Calculated properties

| Formula | Space group | Case | Theory | Result |
|---|---|---|---|---|
| ordered Sc0.5Al0.5N | - | (001) film, about 8 Å thick ({100} on the underlying cubic axes), with Y for the outermost Sc | DFT-HSE06 | calculated lowest direct band-gap energy E_dir 0.259 eV |
| Mn2TiS4 | C2/m | (110) surface, 9.4 Å film | DFT-r2SCAN | net spin moment 1.20 μB/atom |
| Cu2ZnBr4 | I-42m, no. 121 | - | MACE-MPA-0 (machine-learned potential) | lowest optical phonon frequency at Γ (imaginary shown as negative) 44.18 1/cm |
| Cd4ZnTe5 | I-4 | (100) surface, 5.1 Å film | DFT-PBEsol | specific surface energy 0.42 J/m^2 |